Computed values

a freestanding Hf0.5Zr0.5O2 membrane with (110) faces and 6 cation layers, derived from the tetragonal P42/nmc polymorph (indices based on a 3.6 × 3.6 × 5.2 Å unit cell, layered Hf/Zr ordering, 1 adsorbed NH3 per face, 26 Å² surface cell) was studied in HSE06 on r²SCAN+rVV10 geometries (remark: not checked against measurements; the bare film is only metastable; it may have no barrier to the lower form; only metastable), where its energy change from the bare film (per NH3 taken up, negative if favorable) equals -1.040 eV.
Within r²SCAN+rVV10, a slab model of the orthorhombic Pca21 HfO2 (101) surface (free-standing, 8 cation layers) (c as the polar axis, 3 surface oxygen exchanged one-for-one for NH on each side per 36 Å² cell) (remark: not checked against measurements; includes the effect of the field from its faces' net charge; the bare film is only metastable; it may have no barrier to the lower form; only metastable) is found to have an energy change from the bare film (per O replaced by NH, taking up NH3 and giving off H2O, negative if favorable) of 0.926 eV.
a slab model of the orthorhombic Pca21 ZrO2 (011) surface (free-standing, 8 cation layers) (1 × (2 F in place of one O) on each side of the 38 Å² cell, polar c-axis, sides named by the as-cut polarization direction) was studied in r²SCAN+rVV10 (remark: not checked against measurements; the film left that phase as it relaxed, and what it became depends on the search; the bare film is only metastable), where its energy change from the bare film (per O replaced by 2 F, taking up HF and giving off H2O, negative if favorable) equals -3.137 eV.